Computed values

DFT (LDA) gives orthorhombic Li₂SnO₃ in Cmmm (+2.4% uniaxial strain along [100], other dimensions held) an energy relative to the unstrained cell of 5.051 meV/atom and a uniaxial stress, positive in tension of 6.230 GPa.